DFT results

[LAK ΔSCF on r2SCAN geometries] amorphous InZnO_x (In/Zn = 1/1), nearest metal to an H on metal at an O vacancy holding one H (charge +1) (remark: not checked against measurements; a learned potential made the glass; some sites aren't minima in HSE06; some sites include a lasting rearrangement of the glass): 1σ scatter in ΔEB(Zn 2p) over 14 sites where the atom is Zn = 0.22 eV
[HSE06 ΔSCF on r2SCAN geometries] amorphous indium gallium zinc oxide with an atomic ratio of In:Ga:Zn = 1:4:1, metal with a share of the trapped electrons at interstitial H (charge -1; with two electrons trapped on metals) (remark: not checked against measurements; a learned potential made the glass; some sites may ionize in a larger cell; some sites include a lasting rearrangement of the glass; most sites are probably less stable than at charge +1): 1σ scatter in ΔEB(Zn 2p) over 6 sites where the atom is Zn = 0.22 eV